Computed values

The $\mathrm{Ag_{Cd}}$ defect in CdMg$_2$TeSe$_2$ (Cmc2$_1$) was studied in the study of a defect (r2SCAN+rVV10, against HSE06's band edges, with one trapped carrier's self-interaction removed), where its ΔH$_f$ of the defect at E$_F$ = E$_{VBM}$ + E$_g$/2 in its most favorable growth limit equals 0.59 eV.

Interstitial H in Cu2MgTiTe4 (P-42m) was studied in the study of a defect (r2SCAN+rVV10, against HSE06's band edges), where its ΔH$_f$ of the defect at E$_F$ = E$_{VBM}$ + E$_g$/2 in its most favorable growth limit equals 1.77 eV.

Interstitial Ni in Ba2SrWO6 (C2/m) was studied in the study of a defect (r2SCAN, against HSE06's band edges), where its ΔH$_f$ of the defect at E$_F$ = E$_{VBM}$ + E$_g$/2 in its most favorable growth limit equals 1.39 eV and its formation energy of interstitial Ni at mid-gap, referenced to elemental Ni equals 1.39 eV.

Interstitial Li in Lu2O2S (P-3m1) was studied in the study of a defect (r2SCAN, against HSE06's band edges), where its ΔH$_f$ of the defect at E$_F$ = E$_{VBM}$ + E$_g$/2 in its most favorable growth limit equals 0.46 eV and its formation energy of interstitial Li at mid-gap, referenced to elemental Li equals 0.40 eV.

Within the study of a defect (r2SCAN+rVV10, against HSE06's band edges), the $\mathrm{Sc_{Hf}}$ defect in SnHf$_2$O$_5$ (P2$_1$/c) is found to have a ΔH$_f$ of the defect at E$_F$ = E$_{VBM}$ + E$_g$/2 in its most favorable growth limit of 0.48 eV.

The $\mathrm{P_{S}}$ defect in Al$_3$BeZn$_5$LiAs$_2$S$_8$ (P1) was studied in the study of a defect (r2SCAN, against HSE06's band edges), where its ΔH$_f$ of the defect at E$_F$ = E$_{VBM}$ + E$_g$/2 in its most favorable growth limit equals 0.05 eV.

Within the study of a defect (r2SCAN, against HSE06's band edges), the $\mathrm{V_{Se}}$ defect in Al$_5$Mg$_3$BiLa$_{12}$Se$_{27}$ (P3) is found to have a ΔH$_f$ of the defect at E$_F$ = E$_{VBM}$ + E$_g$/2 in its most favorable growth limit of 1.82 eV.

Within the study of a defect (r2SCAN+rVV10, against HSE06's band edges), the $\mathrm{H_{i}}$ defect in β-white elemental phosphorus is found to have a ΔH$_f$ of the defect at E$_F$ = E$_{VBM}$ + E$_g$/2 in its most favorable growth limit of 1.84 eV.

The $\mathrm{Sb_{Te}}$ defect in GaInCu$_2$Te$_2$Se$_2$ (C2) was studied in the study of a defect (r2SCAN+rVV10, against HSE06's band edges), where its ΔH$_f$ of the defect at E$_F$ = E$_{VBM}$ + E$_g$/2 in its most favorable growth limit equals 0.70 eV.

F on O's site in Al2Si2O7 (C2/c) was studied in the study of a defect (r2SCAN, against HSE06's band edges), where its ΔH$_f$ of the defect at E$_F$ = E$_{VBM}$ + E$_g$/2 in its most favorable growth limit equals 0.71 eV.

Within the study of a defect (r2SCAN+rVV10, against HSE06's band edges, with one trapped carrier's self-interaction removed), the $\mathrm{Te_{I}}$ defect in AgLi$_2$I$_3$ (Cmc2$_1$) is found to have a ΔH$_f$ of the defect at E$_F$ = E$_{VBM}$ + E$_g$/2 in its most favorable growth limit of 0.65 eV.

The $\mathrm{Sc_{Ti}}$ defect in Ti$_3$AlNdPb$_2$SrO$_{12}$ (C2/c) was studied in the study of a defect (r2SCAN, against HSE06's band edges), where its ΔH$_f$ of the defect at E$_F$ = E$_{VBM}$ + E$_g$/2 in its most favorable growth limit equals 0.00 eV.

Within the study of a defect (r2SCAN, against HSE06's band edges, with one trapped carrier's self-interaction removed), the $\mathrm{F_{i}}$ defect in thortveitite (scandium pyrosilicate) is found to have a ΔH$_f$ of the defect at E$_F$ = E$_{VBM}$ + E$_g$/2 in its most favorable growth limit of 0.94 eV and a formation energy of interstitial F at mid-gap, referenced to elemental F of -2.00 eV.

The $\mathrm{P_{S}}$ defect in Ag$_4$Ca$_4$BAs$_3$S$_{12}$ (R3) was studied in the study of a defect (r2SCAN, against HSE06's band edges, with one trapped carrier's self-interaction removed), where its ΔH$_f$ of the defect at E$_F$ = E$_{VBM}$ + E$_g$/2 in its most favorable growth limit equals 2.54 eV.

The $\mathrm{Hf_{Ta}}$ defect in TaCu$_3$Se$_2$S$_2$ (Cmm2) was studied in the study of a defect (r2SCAN, against HSE06's band edges), where its ΔH$_f$ of the defect at E$_F$ = E$_{VBM}$ + E$_g$/2 in its most favorable growth limit equals 0.39 eV.

Within the study of a defect (r2SCAN+rVV10, against HSE06's band edges), the $\mathrm{Cu_{Ge}}$ defect in PtGe$_2$Te$_2$I$_2$Cl$_2$ (P-3m1) is found to have a ΔH$_f$ of the defect at E$_F$ = E$_{VBM}$ + E$_g$/2 in its most favorable growth limit of -0.58 eV.

Within the study of a defect (r2SCAN+rVV10, against HSE06's band edges), the $\mathrm{H_{i}}$ defect in BiRh$_4$TiSc$_3$Te$_3$ (P-43m) is found to have a ΔH$_f$ of the defect at E$_F$ = E$_{VBM}$ + E$_g$/2 in its most favorable growth limit of 1.80 eV.

Within the study of a defect (r2SCAN, against HSE06's band edges), the $\mathrm{H_{i}}$ defect in Be$_4$CdTe$_5$ (I-4m2) is found to have a ΔH$_f$ of the defect at E$_F$ = E$_{VBM}$ + E$_g$/2 in its most favorable growth limit of 1.55 eV.

The $\mathrm{H_{i}}$ defect in B$_3$As$_2$P (Imm2) was studied in the study of a defect (r2SCAN, against HSE06's band edges), where its ΔH$_f$ of the defect at E$_F$ = E$_{VBM}$ + E$_g$/2 in its most favorable growth limit equals 3.27 eV.

Within the study of a defect (r2SCAN+rVV10, against HSE06's band edges), interstitial H in Ag3VTe4 (P-43m) is found to have a ΔH$_f$ of the defect at E$_F$ = E$_{VBM}$ + E$_g$/2 in its most favorable growth limit of 1.40 eV.

Within the study of a defect (r2SCAN, against HSE06's band edges), the $\mathrm{H_{i}}$ defect in BeSiP$_2$ (Pna2$_1$) is found to have a ΔH$_f$ of the defect at E$_F$ = E$_{VBM}$ + E$_g$/2 in its most favorable growth limit of 2.01 eV.

Within the study of a defect (r2SCAN+rVV10, against HSE06's band edges), the $\mathrm{K_{Ba}}$ defect in AgBa$_4$LiNa$_2$Te$_4$F$_4$ (P-4m2) is found to have a ΔH$_f$ of the defect at E$_F$ = E$_{VBM}$ + E$_g$/2 in its most favorable growth limit of -0.44 eV.

The $\mathrm{Cu_{Zn}}$ defect in VAlZn$_2$N$_4$ (Pc) was studied in the study of a defect (r2SCAN, against HSE06's band edges), where its ΔH$_f$ of the defect at E$_F$ = E$_{VBM}$ + E$_g$/2 in its most favorable growth limit equals 2.32 eV.

Within the study of a defect (r2SCAN, against HSE06's band edges), the $\mathrm{In_{Cd}}$ defect in Sn$_6$Cd$_5$MgAs$_{12}$ (C2) is found to have a ΔH$_f$ of the defect at E$_F$ = E$_{VBM}$ + E$_g$/2 in its most favorable growth limit of -0.28 eV.

Within the study of a defect (r2SCAN+rVV10, against HSE06's band edges, with one trapped carrier's self-interaction removed), the $\mathrm{Zn_{Al}}$ defect in Al$_2$Te$_2$S (C222$_1$) is found to have a ΔH$_f$ of the defect at E$_F$ = E$_{VBM}$ + E$_g$/2 in its most favorable growth limit of 0.22 eV.

The $\mathrm{H_{i}}$ defect in Cu$_4$AgI$_5$ (I-4) was studied in the study of a defect (r2SCAN, against HSE06's band edges), where its ΔH$_f$ of the defect at E$_F$ = E$_{VBM}$ + E$_g$/2 in its most favorable growth limit equals 1.32 eV.

Within the study of a defect (r2SCAN, against HSE06's band edges), the $\mathrm{B_{Si}}$ defect in Ac$_3$Si$_6$N$_{11}$ (P-42$_1$m) is found to have a ΔH$_f$ of the defect at E$_F$ = E$_{VBM}$ + E$_g$/2 in its most favorable growth limit of 1.54 eV.

Interstitial H in GeI2 (P63/m) was studied in the study of a defect (r2SCAN+rVV10, against HSE06's band edges), where its ΔH$_f$ of the defect at E$_F$ = E$_{VBM}$ + E$_g$/2 in its most favorable growth limit equals 1.50 eV and its E$_f$(H_i⁺, E$_F$ = E$_{VBM}$) equals 1.31 eV.

Within the study of a defect (r2SCAN+rVV10, against HSE06's band edges), the $\mathrm{Cl_{S}}$ defect in Sc$_3$KS$_5$ (Pnma) is found to have a ΔH$_f$ of the defect at E$_F$ = E$_{VBM}$ + E$_g$/2 in its most favorable growth limit of -0.16 eV.

Within the study of a defect (r2SCAN, against HSE06's band edges), N on O's site in BaSrCu4O4 (I-4m2) is found to have a ΔH$_f$ of the defect at E$_F$ = E$_{VBM}$ + E$_g$/2 in its most favorable growth limit of 3.14 eV.

Within the study of a defect (r2SCAN, against HSE06's band edges), interstitial H in Li7AgGa8Te16 (P-4) is found to have a ΔH$_f$ of the defect at E$_F$ = E$_{VBM}$ + E$_g$/2 in its most favorable growth limit of 1.88 eV.

Interstitial Cl in Mg2GeO4 (Pnma) was studied in the study of a defect (r2SCAN, against HSE06's band edges), where its ΔH$_f$ of the defect at E$_F$ = E$_{VBM}$ + E$_g$/2 in its most favorable growth limit equals 5.26 eV and its formation energy of interstitial Cl at mid-gap, referenced to elemental Cl equals 4.06 eV.